DFT-r2SCAN predicts that a germanium dopant on an iron site (next to 8 Fe) in D03 GaFe3 (Fm-3m) (4.17% Ge substitution) has a N(E) within ~0.4 eV of EF of 0.740 states/eV per atom, a spin polarization around the Fermi energy of -56.06 %, a total spin magnetic moment of the cell of 57.97 μ_B and a largest local magnetic moment (spin contribution) of 2.682 μ_B. DFT-PBEsol gives the (100) facet of Sc-Au-Ag compound ScAu8Ag2 (C2/m) (14.3 Å slab) a N(E) within ~0.2 eV of EF of 0.297 states/eV per atom. PET-OMat-S (machine-learned potential) gives a neutral As vacancy (next to 3 Al and 1 In) in In4Al3P4As3 (P1) (28-atom cell, from the pure elements) a ΔEf of 3.27 eV. DFT-r2SCAN gives the (11-20) surface of ScCu4P2 (R-3m) (5.9 Å film) a vacuum work function of 4.58 eV.